When a Ca dopant on a Hf site next to a Ta dopant on a Hf site in monoclinic HfO2 (charge -1) is calculated with DFT-r2SCAN, the average net Bader charge of 2 oxygen atoms at a distance of 3.2 Å from the defect centre is -1.35 e, the Bader partial charge q on one oxygen atom lying 3.4 Å from the defect center is -1.34 e, the Bader partial charge q on one oxygen atom lying 3.5 Å from the defect center is -1.34 e, the Bader partial charge q on one hafnium atom lying 3.6 Å from the defect center is 2.62 e, the Bader partial charge q on one oxygen atom lying 3.8 Å from the defect center is -1.34 e and the Bader partial charge q on one oxygen atom lying 3.9 Å from the defect center is -1.35 e.
We ran DFT-r2SCAN on an Al dopant on a Zr site next to a Ga dopant on a Hf site in HfZrO4 (No. 7) (polar orthorhombic phase, Hf and Zr in alternate (001) planes, charge -2) and found that its partial charge q from Bader analysis of one O atom 2.9 Å away from the defect center, the higher in signed value of 2 types there is -1.28 e, its Bader partial charge q on one oxygen atom lying 3.0 Å from the defect center is -1.33 e, its Bader partial charge q on one zirconium atom lying 3.0 Å from the defect center is 2.66 e, its Bader partial charge q on one oxygen atom lying 3.1 Å from the defect center is -1.33 e, its Bader partial charge q on one oxygen atom lying 3.2 Å from the defect center is -1.43 e and its Bader partial charge q on one oxygen atom lying 3.6 Å from the defect center is -1.40 e.
We ran r2SCAN on r2SCAN+rVV10 geometries on an O atom (in C4H10AlO4; bonded to O and C) of the adsorbed product of the step O-AlMe(OiPr)* + O3 → O-AlMe(OCMe2-OOOH)* (earlier: AlMe2(OiPr) monomer binds at O-H and loses Me as CH4) on surface-hydroxylated (0001) α-Al2O3 (areal density of bridging OH = 15.3 nm⁻²) (coverage 0.73 per nm²) (remark: the product may have lower forms) and found that its ground-state Bader charge of O is -0.53 e.
When a surface O atom (bonded to 4 La; 0.8 Å below the adsorbate-free surface's top heavy atom) beside reacted HF (split into F (on La) and H (on O)) on hexagonal La2O3 with a bare (0001) surface (coverage 0.83 per nm²) is calculated with r2SCAN on r2SCAN+rVV10 geometries (remark: other products may be lower), the ground-state Bader charge of O is -1.36 e.
When an O atom (in C5H8O2; bonded to C, and to Si of the surface; accepting an H bond from O) of reacted acetylacetone (enol) (turned into C6H11O2 (with CH3 from the slab, on Si)) on amorphous SiO2 with 2.1 OSiMe3 and 2.1 OH per nm² (coverage 0.69 per nm²) is calculated with r2SCAN on r2SCAN+rVV10 geometries (remark: one small patch, and a learned potential made the glass; the surface is metastable, as it has a lower form; other products may be lower), the ground-state Bader charge of O is -1.39 e, the O Bader charge (core-hole state, incl. hole charge) is -0.81 e and the increase in the adsorbate's Bader electron population with the core hole (an overestimate of the charge transfer) is 0.28.
When a Se dopant on an O site in beta-Ga2O3 (charge +2, on the O site with 3 Ga at 1.84 to 1.94 Å) is calculated with DFT-r2SCAN, the Bader partial charge q on one oxygen atom lying 4.4 Å from the defect center is -1.29 e and the Bader partial charge q on one gallium atom lying 4.4 Å from the defect center is 1.96 e.
We ran DFT-r2SCAN on a Ga dopant on a Zr site next to a Ga dopant on a Zr site in monoclinic ZrO2 (No. 14) (charge 0) and found that its average net Bader charge of 2 oxygen atoms at a distance of 3.2 Å from the defect centre is -1.32 e, its Bader partial charge q on one zirconium atom lying 3.3 Å from the defect center is 2.64 e, its Bader partial charge q on one oxygen atom lying 3.8 Å from the defect center is -1.34 e, its Bader partial charge q on one oxygen atom lying 3.9 Å from the defect center is -1.35 e, its Bader partial charge q on one zirconium atom lying 4.4 Å from the defect center is 2.67 e and its Bader partial charge q on one oxygen atom lying 5.0 Å from the defect center is -1.34 e.